Calculated properties

When the (100) face of Mg6SiO8 [Fm-3m, #225] (Mg2SiO4 termination above O, from the bulk band edges) is calculated with DFT-r2SCAN, the electron affinity χ is 0.39 eV.

We ran DFT-r2SCAN on the (110) face of gallium arsenate [C222_1, #20] (GaO termination above O, from the bulk band edges) and found that its electron affinity χ is 4.96 eV.

When the (001) face of GdY15O24 [C2, #5] (YO2 termination above O, 2 Y, O, YO2, YO3 and 2 Y, from the bulk band edges) is calculated with DFT-HSE06, the electron affinity χ is 0.35 eV.

When the (101) face of orthorhombic distrontium silicide [Pnma, #62] (SrSi termination above Sr, from the bulk band edges) is calculated with DFT-HSE06, the electron affinity χ is 2.20 eV.